Simulation summary

At the r²SCAN level, Cu6GeSi (space group #123) shows a shortest Cu–Cu bond length of 2.53 Å, a nearest-neighbour bond length d(Cu–Si) of 2.53 Å and a nearest-neighbour bond length d(Cu–Ge) of 2.57 Å.
According to r²SCAN, PaPt3Cs2O12 (space group #166) has a nearest-neighbour bond length d(Pt–O) of 1.95 Å, a nearest-neighbour bond length d(Pa–O) of 2.13 Å and a nearest-neighbour bond length d(Cs–O) of 3.12 Å.
At the r²SCAN level, Rh2RuO6 (space group P42/mnm) shows a nearest-neighbour bond length d(Ru–O) of 1.91 Å and a nearest-neighbour bond length d(Rh–O) of 1.96 Å.
At the r2SCAN+U level, OsNiF6 (space group #148) shows a nearest-neighbour bond length d(Os–F) of 1.95 Å and a nearest-neighbour bond length d(Ni–F) of 2.00 Å.